Computed values

At the r²SCAN ΔSCF on r²SCAN+rVV10 geometries level, an F atom (in ClF2; bonded to Cl; F-Cl 1.65 Å) of reacted ClF3 (split into ClF2 (on O) and F (on Hf)) on monoclinic HfO₂ with a fluorinated (001) face carrying bridging fluorine at an areal density of 7.6 nm⁻² (coverage 0.95 per nm²) (remark: its lab check passed, but had no case like this; one of several forms of this termination; the surface is metastable, as it has a lower form; other products may be lower; less sure, as electrons probably drifted into a level that the hole pulls down) shows a F 1s core ionization energy (relative to the vacuum level of the surface with no adsorbate, calibrated using one experimental peak) of 692.57 eV.